First-principles data

## Cr8Ir (I4/mmm), +1.5% uniaxial strain along [001]
AM05 results
computed E$_g$: 0.0 eV

## ordered Ga$_{0.875}$Al$_{0.125}$Te$_{0.25}$Se$_{0.75}$ (No. 156), +2% [1-100] uniaxial strain
GGA-PBEsol results
computed E$_g$: 0.5 eV

## BaNi$_3$ (No. 166), biaxially strained by +3% in the (0001) plane
r²SCAN results
computed E$_g$: 0.0 eV

## Ga$_2$AlP$_2$As (No. 25)
r²SCAN results
m$_h$* (harmonic average over directions): 0.253 m₀

## ordered Hf$_{0.5}$Zr$_{0.5}$TiAs (No. 65)
HSE results
average DOS within approximately ±0.4 eV of the Fermi level: 0.416 states/eV per atom

## GeS$_2$ (No. 14), keeping the SiS$_2$ lattice
HSE06+D3 results
avg. NN distance r$_{NN}$: 2.207 Å
mean distance between the germanium site and the 4 closest atoms: 2.212 Å

## Ba$_2$HgMoO$_6$ (No. 225)
r2SCAN+rVV10 results
electron band mass: 2.72 m₀

## PbIn$_2$Te$_4$ (No. 97)
HSE results
formation energy: -0.4 eV/atom

## Mn4ZrFe5 (P4/mmm), at 6 GPa
r²SCAN results
volume: 12 Å^3/atom

## Sn$_4$AlC$_2$Se (No. 187)
r²SCAN results
computed E$_g$: 0.0 eV

## C$_6$H$_3$I$_2$NSe$_3$ (No. 2), +1.5% [010] uniaxial strain
r2SCAN+D3(BJ) results
volume: 18 Å^3/atom

## Ir$_2$Pd$_2$CoNi$_3$Si$_4$ (No. 42), Fmm2 ordered phase
BEEF-vdW results
average DOS within approximately ±0.4 eV of the Fermi level: 0.540 states/eV per atom

## Sc$_2$Cu$_6$Ge (No. 12), +1.5% [100] uniaxial strain
GGA-PBEsol results
average DOS within approximately ±0.2 eV of the Fermi level: 0.551 states/eV per atom
applied uniaxial stress (σ > 0 for tension): 2.300 GPa

## HfTiSe2Te2 (P-3m1)
rMS-RPBEl results
remark: doubtful: it includes the strain energy of another functional's geometry
formation energy: -0.9 eV/atom

## CuHg$_2$AlTe$_4$ (No. 31), ε = -3% along [100], all other strain components zero
GW (G0W0 from HSE06) results
computed smallest valence-to-conduction band gap at the same k-point: 0.926 eV
median photon energy of the optical transitions: 4.286 eV

## SiO2 (P1), +1% uniaxial strain along [100]
Tersoff (force field) results
E$_{strain}$: 0.410 meV atom⁻¹
applied uniaxial stress (σ > 0 for tension): 0.728 GPa